Y$_{2}$AuZn$_{3}$Ga$_{4}$ [C222], germanium-for-gallium substitution (GeGa) (site 1 of 3), 1 in 12
functional: PBEsol
electronic density of states near the Fermi level (within about 0.4 eV): 0.318 states/eV per atom

HfSeTe [C2/m], neutral hydrogen interstitial (H$_{\mathrm{i}}$), 36-atom cell
functional: rVV10
electronic density of states near the Fermi level (within about 0.4 eV): 0.238 states/eV per atom

Ba$_{2}$LaPd$_{4}$Sn$_{3}$ [P$\bar{4}$m2], neutral palladium-site vacancy (VPd) (site 3 of 3), 30-atom cell
functional: HSE03
electronic density of states near the Fermi level (within about 0.4 eV): 0.546 states/eV per atom

Sc$_{4}$FeCo$_{3}$ [I4/mmm]
functional: HSE12s
electronic density of states near the Fermi level (within about 0.4 eV): 0.303 states/eV per atom

Sr$_{2}$Zn$_{5}$Sn$_{3}$ [Cmm2]
functional: PBEsol
electronic density of states near the Fermi level (within about 0.4 eV): 0.275 states/eV per atom

NbW$_{2}$MoS$_{8}$ [Pmm2]
functional: optB88-vdW
electronic density of states near the Fermi level (within about 0.4 eV): 0.291 states/eV per atom

Mg5Ag2Zn [Pbam]
functional: r2SCAN+rVV10
electronic density of states near the Fermi level (within about 0.4 eV): 0.276 states/eV per atom

Y$_{2}$CuGeBi [P6$_{3}$/mmc], neutral copper-site vacancy (VCu), 30-atom cell
functional: r²SCAN
electronic density of states near the Fermi level (within about 0.4 eV): 0.195 states/eV per atom

RuNiSi [P3m1]
functional: PBEsol
electronic density of states near the Fermi level (within about 0.4 eV): 0.603 states/eV per atom
G$_{VRH}$: 66.85 GPa
E$_{VRH}$: 184.6 GPa
elastic stiffness coefficient c$_{11}$: 399.9 GPa
elastic stiffness coefficient c$_{12}$: 239.1 GPa
elastic stiffness coefficient c$_{13}$: 163.0 GPa

Zr$_{2}$Cu$_{3}$AgSi$_{4}$ [C222]
functional: optPBE-vdW
electronic density of states near the Fermi level (within about 0.4 eV): 0.296 states/eV per atom
E$_{mix}$ (ref. ZrCu$_{2}$Si$_{2}$ and ZrAg$_{2}$Si$_{2}$, both I4/mmm): 21.10 meV/atom

Pt$_{5}$Cu$_{6}$ [P1], neutral copper on the platinum site (CuPt) (site 4 of 5), 33-atom cell
functional: r²SCAN
electronic density of states near the Fermi level (within about 0.4 eV): 0.615 states/eV per atom

CoAgCu$_{6}$ [P4/mmm], neutral cobalt on the copper site (CoCu) (next to 4 Co and 8 Cu), 32-atom cell
functional: PBEsol
electronic density of states near the Fermi level (within about 0.4 eV): 0.674 states/eV per atom
spin polarization near E$_{F}$: -54.36 %
net spin magnetic moment per cell: 6.737 μB
maximum local spin moment: 1.699 μB